Calculated properties

MACE-MPA-0 (machine-learned potential) predicts that CoAg2Cu (P4mm) has a C44 of 55.75 GPa, a polycrystalline Poisson's ratio ν (Hill average) of 0.337, a longitudinal wave velocity of the polycrystalline aggregate of 4.137 km/s, an aggregate shear-wave velocity VS of 2.053 km/s and a ΘD (elastic) of 279.3 K.

PET-MAD-S 1.6 (machine-learned potential) gives ZrMoN2 (P-6m2) a C44 of 142.8 GPa.

PET-OMat-S (machine-learned potential) gives tetragonal Sr₂HfZrO₆ (P4/mmm) a C44 of 77.10 GPa.

EAM (force field) gives tetragonal FeCoPd (I4mm) a C44 of 94.87 GPa.